First-principles data

Within optB86b-vdW, Ga$_7$Ge$_9$Te$_8$ (R3m, #160) is found to have a ΔH$_f$ of -0.2 eV atom⁻¹.
GeNiPb (Cmcm, #63) was studied in r2SCAN, where its ΔH$_f$ equals -0.1 eV atom⁻¹.
Within r2SCAN, Be3B7N7Te3 (P1) is found to have a ΔH$_f$ of -1.1 eV atom⁻¹.
sodium metagermanate (Cc, #9) was studied in r2SCAN, where its ΔH$_f$ equals -1.9 eV atom⁻¹.
IrSi2 (C2/m) was studied in PBEsol, where its ΔH$_f$ equals -0.6 eV atom⁻¹.
Al$_2$GaSe$_3$ (C2/c, #15) was studied in r2SCAN+D4, where its ΔH$_f$ equals -0.8 eV atom⁻¹.
When ZnSnP2 (I-42d) is measured, the formation enthalpy is -86.6 kJ/mol. chalcopyrite zinc tin diphosphide (I$\bar{4}$2d, #122) was studied in r2SCAN, where its ΔH$_f$ equals -0.3 eV atom⁻¹.
Within r2SCAN, Ba$_5$O$_{14}$Sc$_6$ (Cmc2$_1$, #36) is found to have a ΔH$_f$ of -3.4 eV atom⁻¹.
Within r2SCAN, Rh$_3$W (P6$_3$/mmc, #194) is found to have a ΔH$_f$ of -0.3 eV atom⁻¹.
Within r2SCAN, In$_2$N$_4$W (R$\bar{3}$, #148) is found to have a ΔH$_f$ of -0.2 eV atom⁻¹.
Nb3V9Au6C8 (P31m) was studied in r2SCAN, where its ΔH$_f$ equals -0.5 eV atom⁻¹.
BiC$_8$Hf$_4$Sc$_6$ (P2/m, #10) was studied in r2SCAN, where its ΔH$_f$ equals -0.8 eV atom⁻¹.
As$_2$BeGe (Pca2$_1$, #29) was studied in HSE06, where its ΔH$_f$ equals -0.2 eV atom⁻¹.
Within HSE06+D3, P$_2$S$_7$Sn (C2, #5) is found to have a ΔH$_f$ of -0.3 eV atom⁻¹.
Within r2SCAN, GeN$_2$Sc$_2$ (P4/nmm, #129) is found to have a ΔH$_f$ of -1.5 eV atom⁻¹.
Within r2SCAN, Ba$_2$NaOs$_6$Si$_6$Y$_2$ (I4/mmm, #139) is found to have a ΔH$_f$ of -0.6 eV atom⁻¹.
Within r2SCANh, Al$_{15}$As$_{15}$S$_{16}$Si$_2$Zn$_{16}$ (R3m, #160) is found to have a ΔH$_f$ of -0.8 eV atom⁻¹.
Mg$_{21}$O$_{24}$V$_2$ (P2/m, #10) was studied in r2SCAN+U, where its ΔH$_f$ equals -3.0 eV atom⁻¹.
Within r2SCAN+rVV10, O$_6$TeW (R$\bar{3}$, #148) is found to have a ΔH$_f$ of -1.7 eV atom⁻¹.
Ba$_2$H$_4$Pd (P2$_1$/c, #14) was studied in r2SCAN+rVV10, where its ΔH$_f$ equals -0.6 eV atom⁻¹.
Within r2SCAN+rVV10, GdHg$_{30}$LiS$_{24}$Se$_8$ (Cm, #8) is found to have a ΔH$_f$ of -0.3 eV atom⁻¹.
AlBe$_6$CuMg$_4$Te$_{16}$Zn$_4$ (I$\bar{4}$, #82) was studied in r2SCAN, where its ΔH$_f$ equals -0.6 eV atom⁻¹.
Within r2SCAN, RuTeTh (F$\bar{4}$3m, #216) is found to have a ΔH$_f$ of -0.8 eV atom⁻¹.
Within r2SCAN+U, CuO$_3$Y (P6$_3$cm, #185) is found to have a ΔH$_f$ of -2.2 eV atom⁻¹.